DFT results

monoclinic HfO2 (P21/c), La on Hf's site next to interstitial H, net spin 2 μB at charge +2 and 1 μB at charge +1 by HISS (remark: the same atoms are lower as another defect; the host itself traps this carrier about as well; this method missed its lab check) → (+2/+1) charge transition level above the VBM 0.79 eV, (+2/+1) charge transition level below the CBM 5.79 eV
3C-SiC, N$_{C}$–V$_{C}$, ground-state configuration in each charge state by HSE (remark: not checked against measurements) → (0/-1) charge transition level above the VBM 2.16 eV, shift per unit pressure of the (0/-1) defect level measured from the valence band edge, E$_{T}$ − E$_{V}$ 7 meV/GPa, pressure derivative of the (0/-1) level depth below the conduction-band minimum -9 meV/GPa